Formula	Space group	Method	Result
cobalt indium sulfide (Co4InS8)	F-43m	DFT (r2SCAN)	CIE 1976 lightness 68; CIELAB a* -2; colour coordinate b* 2; chroma C* 3
rubidium lanthanum neptunium sulfide (Rb3La2NpS6)	C2/m	r2SCAN+rVV10 shifted to the HSE06 gap	computed onset–gap separation (E_onset − E_gap) 0.07 eV; lowest photon energy with direct absorption coefficient α_dir ≥ 10 μm⁻¹ 2.68 eV; direct optical absorption coefficient α at λ = 589 nm 0.00 per μm; ideal solar cell efficiency η (thickness L = 0.5 μm, direct absorption) 18.2 %
C12H8O14Sr2	P-1	r2SCAN with spin–orbit coupling	spin-orbit-induced spin splitting in the valence band 0.00 meV; valence-band spin-splitting coefficient α 0.00 eV Å; conduction-band spin splitting 0.00 meV; spin-splitting coefficient α for conduction electrons 0.00 eV Å
silver gold fluoride (Ag2AuF3)	C2/m	DFT (r2SCAN)	orbital-resolved DOS at E_F for Ag 4d (eV⁻¹ per Ag atom) 0.36; orbital-resolved DOS at E_F for Au 5d (eV⁻¹ per Au atom) 0.070; orbital-resolved DOS at E_F for F 2p (eV⁻¹ per F atom) 0.14
AgAu10Ga2 intermetallic	Fmmm	DFT (r2SCAN)	imaginary part of the dielectric constant due to interband transitions at 0.5 eV 91; imaginary part of the dielectric constant due to interband transitions at 0.75 eV 69; imaginary part of the dielectric constant due to interband transitions at 1 eV 39; imaginary part of the dielectric constant due to interband transitions at 1.25 eV 23; imaginary part of the dielectric constant due to interband transitions at 1.5 eV 20; imaginary part of the dielectric constant due to interband transitions at 2 eV 12
zirconium iron boride (ZrFe10B3)	Fm-3m	DFT (r2SCAN)	volume 11.2 Å³/atom
Fe5(PO4)4	P-1	r2SCAN+U	hull distance 20 meV/atom; mass per unit volume 3.59 g/cm^3
ScCo4In intermetallic	F-43m	DFT (r2SCAN)	mass per unit volume 7.90 g/cm^3
Sr2GeS4	Pnma	DFT (r2SCAN)	r2SCAN band gap before spin-orbit correction 3.00 eV
Zr3Pd2Al7 intermetallic	R-3m	DFT (r2SCAN)	heat of formation -0.72 eV atom⁻¹
Y3In5 intermetallic	Cmmm	DFT (r2SCAN)	mean Bader basin volume V_Bader of Y 18.1 Å^3; mean Bader basin volume V_Bader of In 30.2 Å^3
EuSbO4	P2_1/c	DFT (r2SCAN)	single-crystal elastic constant C46 -4.2 GPa